First-principles data

## MnCoB in Ima2, orthorhombic
HSE06 hybrid DFT results
remark: doubtful: the cell and its end members may not have kept one structure
energy of mixing from Mn2B and Co2B in the I4/mcm structure: -562.7 meV/atom